a single Al adatom on Ta(110) under 1.5% of biaxial compression; r2SCAN+rVV10; minimum adatom–Ta distance at the TS of the lowest-barrier hop: 2.63 Å; adatom height at the transition state of the easiest hop, relative to the clean surface's outermost atom: 2.08 Å; q_Bader(TS), lowest-barrier hop: 0.11 e; absolute Hirshfeld spin moment of the adatom at the saddle point of the easiest hop: 0.00 μB